Simulation summary

At the LC-ωPBE-D3(BJ)/SMD//B3LYP-D4 with no outer waters level, the complexation of aqueous [NbO(OH)3(H2O)2] by H4SiO4 to form [NbO(H3SiO4)(OH)2(H2O)2] with loss of H2O (ligand, in any protonation state: silicate) (remark: not checked against measurements, and ωB97M-V/SMD's mean absolute error on binding constants is 8.1 log units) shows a log10 equilibrium constant (25 °C) of 3.3.
At the ωB97M-V/SMD//B3LYP-D4 with 12 explicit outer waters plus a DLPNO-CCSD(T) correction found without them level, the formation of [MoO2(C4H3O6)(OH)(H2O)]²⁻ from [MoO4]²⁻ and C4H6O6 in aqueous solution (ligand, in any protonation state: L-tartrate) (remark: not checked against measurements, and ωB97M-V/SMD's mean absolute error on binding constants is 1.8 log units) shows a log10 equilibrium constant (25 °C) of 7.8.
According to r2SCAN-D4/SMD//B3LYP-D4 with 12 explicit outer waters, the aqueous equilibrium [TaO(OH)3(H2O)2] + H2NSO3⁻ + H⁺ ⇌ [Ta(H2NSO3)(OH)4(H2O)] + H2O (ligand, in any protonation state: sulfamate) (remark: not checked against measurements, and ωB97M-V/SMD's mean absolute error on binding constants is 1.8 log units) has a log10 equilibrium constant (25 °C) of -0.7.
According to ωB97M-V/SMD//B3LYP-D4 with 12 explicit outer waters plus a DLPNO-CCSD(T) correction found without them, the aqueous speciation reaction [SnCl(OH)3(H2O)2] + Cl⁻ + H⁺ = [SnCl2(OH)2(H2O)2] + H2O (remark: not checked against measurements, and ωB97M-V/SMD's mean absolute error on binding constants is 1.8 log units) has a log10 equilibrium constant (25 °C) of 1.8.